Computed values

formula; symmetry; system; theory; remark; result
Li3Mg4Ga; R-3m, no. 166; -; r2SCAN+rVV10; -; total magnetic moment per atom 0.00 μB/atom
Nd2Ga7; Fm-3m; -; r2SCAN meta-GGA; 4f moments left out; total magnetic moment per atom 0.00 μB/atom
Sr8Cu3In4N5; Immm, no. 71; -; r2SCAN meta-GGA; -; bulk modulus B 53 GPa
Ag2GaTe3; Imm2, no. 44; temperature: 300; r2SCAN+rVV10; -; "four-phonon contribution to the total scattering rate of heat-carrying phonons at 300 K (BTE, r2SCAN) 26.2 %; phonon mean free path at 50% cumulative lattice thermal conductivity at 300 K (BTE, r2SCAN) 40.6 nm"
Th3Pd2Al7; R-3m, no. 166; -; r2SCAN meta-GGA; -; mean atomic volume 19.8 Å³ per atom
Ta4Ni3; P6/mmm, no. 191; -; r2SCAN meta-GGA; -; "current spin polarization (I_maj − I_min)/(I_maj + I_min) 0.00 %; ħω_p (minimum over directions) 3.65 eV; maximum directional plasma frequency ω_p,max 5.78 eV; ρ × λ 9.4 10⁻¹⁶ Ω m²; best-axis ρλ product 5.9 10⁻¹⁶ Ω m²; worst-axis ρλ product 13.4 10⁻¹⁶ Ω m²"
Pt2HfIn; Fm-3m, no. 225; -; r2SCAN meta-GGA; -; ΔE_f -0.90 eV per atom
Ti2NbBi; P42/mmc; -; r2SCAN meta-GGA; -; "Fermi velocity 2.93 10⁵ m/s; Drude plasma frequency for E ∥ a 3.00 eV; ω_p (E ∥ b) 3.00 eV; ω_p (E ∥ c) 2.75 eV"
Y3Rh; Pnma, no. 62; -; r2SCAN meta-GGA; -; total magnetic moment per atom 0.13 μB/atom
YMn3Al4O12; Im-3, no. 204; -; HSE06, on the structure from r2SCAN+U; -; high-frequency dielectric constant (HSE06) 4.31
HfSn2; P6/mmm; -; r2SCAN+rVV10; -; bulk modulus B 89 GPa
Pr2Ni2Cd; P4/mbm, no. 127; -; r2SCAN meta-GGA; -; "r2SCAN superconducting coherence length in the clean limit 624 nm; clean-limit London penetration depth (r2SCAN) 69 nm; twice the first moment of the Eliashberg function α²F(ω) in r2SCAN 68 meV²; logarithmic average phonon frequency ω_log in r2SCAN 10.5 meV"